Computed values

We ran PBE+D3(BJ) on HfSn3S8 (space group P1) and found that its lattice parameter along the a axis is 3.648 Å, its b lattice parameter is 6.360 Å and its unit-cell parameter c is 12.21 Å.

We ran LDA on monoclinic ordered FeNiTlTe₀.₅S₁.₅ (space group No. 5) (remark: not the ground state; doubtful: it includes the strain energy of another functional's geometry) and found that its mixing energy relative to FeNiTlS₂ and FeNiTlTe₂ in the I4̄m2 structure is 2.756 meV/atom.

When a sheet of monoclinic ordered Mo₀.₅W₀.₅Se₂ (space group No. 12) (1 layer) is calculated with rev-vdW-DF2, the electron affinity is 3.69 eV.

We ran GGA-PBEsol on CsRbPdCl6 (space group F-43m) and found that its isotropic aggregate VS is 1.413 km/s and its elastic-constant Debye temperature TD is 154.1 K.